DFT results

Within r²SCAN, Si in dilute solid solution in Ca2RhCu3 [#166] (remark: it replaces Cu; with a chemical potential of -0.16 eV for the replaced atom) is found to have a solution energy relative to the elemental solute of -1.00 eV.
Er on Zn's site in Mg2ZnSe2S [Cmc21] was studied in r²SCAN with HSE06 band edges (remark: further charges may be stable), where its luminescence band width at 300 K for capture of a hole by the defect with charge 0 equals 0.50 eV.